DFT results

* transition state of the gas-phase protolysis YCp3 + HCl → YCp2Cl + CpH, singlet path: ωB97X-D3(BJ) breaking Y–C bond length 2.72 Å, order of the breaking yttrium-carbon bond from Mayer analysis 1.02, breaking H–Cl bond length 1.48 Å, order of the breaking hydrogen-chlorine bond from Mayer analysis 0.55, r_Y–Cl (forming bond) 2.79 Å, Mayer bond order of the incipient Y···Cl bond 0.47